The Mg_Hf–C_O complex in HfZrO4 (hafnium zirconate) (Pc) (polar orthorhombic phase, Hf and Zr in alternate (001) planes, charge -2, at a 3-fold site of O, C1 symmetry, local vibrational mode: the only one, mainly a stretch of O-C) was studied in PBEsol at r2SCAN's lattice (remark: its lab check passed, but had no case like this), where its harmonic frequency equals 868 cm^-1.

The band of the bend of OH bonded to Hf (mixed with the torsion of OH bonded to Si; one mode per cell) at the reacting site after the step O-HfCl2(OH)* + H2O → O-HfCl(OH)2* + HCl (earlier: HfCl4 binds at O-H and loses Cl as HCl, then H2O replaces the grafted group's Cl with OH, releasing HCl) on hydroxylated (101) face of α-cristobalite SiO2 with 4.9 OH nm⁻² present as single silanols (1.6 nm² cell) was studied in rev-vdW-DF2 (remark: such values missed their lab check in r2SCAN+rVV10; the product may have lower forms; less sure, as it couples to atoms that were held), where its harmonic vibrational frequency equals 633 cm^-1.

Within r²SCAN, the O_Se–Cl_Se complex in 2H-tungsten(IV) selenide (2H polytype, at the measured lattice, charge +1, C3v symmetry, local vibrational mode: the highest of 4) is found to have a harmonic frequency of 521 cm^-1, a ¹⁸O-labelled mode wavenumber in the harmonic approximation (label replacing the ¹⁶O of the defect) of 494 cm^-1 and a harmonic vibrational wavenumber of the ³⁷Cl-labelled defect (³⁷Cl for ³⁵Cl on the defect's own Cl) of 520 cm^-1.

Within rev-vdW-DF2, the band of the O-H stretch of hydrogen-bonded OH bonded to two Hf (the lower in wavenumber of 2 such; one mode per cell) at the reacting site after the step O-H* + O-Hf(OH)3* → (O)2Hf(OH)2* + H2O (earlier: HfCl4 binds at O-H and loses Cl as HCl, then H2O replaces the grafted group's Cl with OH, releasing HCl (three times)) on OH-covered monoclinic HfO2(-111) (2.3 terminal OH nm⁻², 2.3 bridging OH nm⁻²) (1.3 nm² cell) (remark: such values missed their lab check in r2SCAN+rVV10; the product may have lower forms) is found to have a harmonic vibrational frequency of 2963 cm^-1.

Within PBEsol at r2SCAN's lattice, the Y_Al–C_O complex in α-aluminum(III) oxide (charge +3, C1 symmetry, local vibrational mode: the highest of 2, mainly a stretch of O-C) (remark: its lab check passed, but had no case like this) is found to have a harmonic frequency of 1105 cm^-1.

The band of the antisymmetric C-H stretch of CH2 bonded to two C (one mode per cell) at the reacting site after the step Si-H* + Ru(EtCp)(dmpd) → Si-Ru(EtCp)* + Hdmpd (dmpd = 2,4-dimethylpentadienyl) on (2×1)-reconstructed Si(100) surface with each dimer atom capped by a single H (1.2 nm² cell) was studied in r2SCAN+rVV10 (remark: the product may have lower forms), where its harmonic vibrational frequency equals 3022 cm^-1, its anharmonic wavenumber estimated from a Morse potential equals 2888 cm^-1 and its harmonic frequency with H replaced by D equals 2236 cm^-1.

Within HSE06 at r2SCAN's lattice, the Si_Al–N_O complex in rhombohedral perovskite lanthanum aluminium oxide (charge +4, C1 symmetry, local vibrational mode: the highest of 5 found about its light atoms) (remark: its lab check passed, but had no case like this) is found to have a harmonic frequency of 1058 cm^-1.

Within PBEsol at r2SCAN's lattice, the Si_Zn–Ag_Zn complex in zincite (zinc monoxide) (charge +1, C1 symmetry, local vibrational mode: the highest of 5, mainly a stretch of O-Si) (remark: its lab check passed, but had no case like this) is found to have a harmonic frequency of 876 cm^-1.

The Be_i–Be_Ga complex in wurtzite gallium mononitride (P63mc) (charge +1, Cs symmetry, local vibrational mode: the highest of 10, shared by the defect's Be and Be) was studied in HSE06 at r2SCAN's lattice, where its harmonic frequency equals 1063 cm^-1.

Within rev-vdW-DF2, the band of the Si-Cl stretch of Cl bonded to Si (mixed with the Si-Si stretch of Si bonded to three Cl and Si; the higher in wavenumber of 2 such; one mode per cell) at the reacting site after the step O-H* + O-Si(SiCl3)Cl2* → (O)2Si(SiCl3)Cl* + HCl (earlier: Si2Cl6 binds at O-H and loses Cl as HCl; SiCl3 = trichlorosilyl) on OH-terminated amorphous InGaZnO4 (6.9 OH nm⁻²) (1.2 nm² cell) (remark: such values missed their lab check in r2SCAN+rVV10; one small patch, and a learned potential made the glass; the product may have lower forms) is found to have a harmonic vibrational frequency of 581 cm^-1.

The band of the bend of NH bonded to two Si (the higher in wavenumber of 2 such; 3 modes per cell) at the reacting site before the step N-H* + HfBr4 → N-HfBr3* + HBr on NH2/NH-terminated β-Si3N4(0001) (6.0 NH2 nm⁻², 6.0 NH nm⁻²) (1.5 nm² cell) was studied in rev-vdW-DF2 (remark: such values missed their lab check in r2SCAN+rVV10), where its intensity-weighted mean harmonic frequency equals 1193 cm^-1.

The C_Si–Al_Si complex in zinc-blende carborundum (3C polytype, charge -1, Cs symmetry, local vibrational mode: the 2nd highest of 4, mostly of atoms other than the defect's C, in a phonon gap) was studied in RPBE at r2SCAN's lattice (remark: its lab check passed, but had no case like this), where its harmonic frequency equals 705 cm^-1.

The H_i–H_i complex in zircon (ZrSiO4) (charge 0, C2 symmetry, local vibrational mode: the 2nd highest of 2, mainly a rattling of the whole H2 molecule) was studied in PBEsol at r2SCAN's lattice, where its harmonic frequency equals 1149 cm^-1.

Within r2SCAN+rVV10, a gain peak (mostly the umbrella of CH3 bonded to C) in the infrared difference spectrum (after less before, reacting groups only, field normal to the surface, 20 cm-1 line width) of the step SiH3(NiPr2) → SiH3* + NiPr2* on bare Mo(110) surface (1.1 nm² cell) (remark: such values missed their lab check in r2SCAN+rVV10; the product may have lower forms) is found to have a harmonic vibrational frequency of 1392 cm^-1.

Within r2SCAN+rVV10, the band of the umbrella of CH3 bonded to Ru and Si (2 modes per cell) at the reacting site after the step SiHMe3 → SiMe3* + H* on bare Ru(0001) (1.0 nm² cell) (remark: such values missed their lab check in r2SCAN+rVV10; the product may have lower forms) is found to have an intensity-weighted mean harmonic frequency of 1304 cm^-1 and a harmonic frequency with H replaced by D of 991 cm^-1.

A gain peak (mostly the Si-H stretch of SiH2 bonded to C and Ge) in the infrared difference spectrum (after less before, reacting groups only, field normal to the surface, 20 cm-1 line width) of the step SiH3CH3(g) → SiH2CH3* + H* (at the two atoms of one dimer (bare Ge and bare Ge)) on clean 2×1-reconstructed Ge(001) surface (2.6 nm² cell) was studied in r2SCAN+rVV10 (remark: the product may have lower forms), where its harmonic vibrational frequency equals 2199 cm^-1.